RuCo2TiSi8 in Pmmm by r2SCAN → formation energy -0.34 eV/atom
Li6NBr3 in #225, 4 GPa by SevenNet-0 (machine-learned potential) → lowest optical phonon frequency at Γ (imaginary shown as negative) -212.3 cm⁻¹
Gd2EuO3 in Imm2, +3% uniaxial strain along [100] by MACE-MPA-0 (machine-learned potential) → strain energy per atom 4.343 meV/atom, tension-positive uniaxial stress 2.332 GPa
La2CoGeO6 in #123 by PBEsol → magnetization M 0.15 Bohr magnetons per atom
antiperovskite MgCNi3 by LDA → Poisson's ratio (Voigt–Reuss–Hill average) 0.354, isotropic aggregate V_P 6.705 km/s, transverse sound velocity v_t of the polycrystalline aggregate 3.183 km/s, Debye temperature Θ_D from the average sound velocity 487.9 K [measured: Debye temperature 280 K (cubic anti-perovskite)]
HfZrGe2O8 in I-4 by PBE → conduction-band effective mass 0.81 mₑ
AlB7As8 in #44 by PET-MAD-S 1.6+D3(BJ) (machine-learned potential) → V/N 19.4 Å^3/atom
BaNi2P2 in #139 by revPBE → density of states within about 0.2 eV of the Fermi energy 0.753 states/eV per atom
Sr2MnSn2O7 in #113 by r2SCAN → calculated E_CBM − E_VBM over the mesh k-points only (may exceed the true E_g, taken as 0 if below 0.1 eV) 0.57 eV
Y2TaNbO8 in C2 by MACE-MPA-0 (machine-learned potential) → formation energy -3.35 eV/atom
Sr3Zr3Co2Ni2 in #8 by PET-OMat-S (machine-learned potential) (remark: without LO-TO splitting) → highest Γ-point phonon frequency 236 cm⁻¹
VCoP in #62 by PBE → maximum spin magnetic moment on a single atom 0.190 Bohr magnetons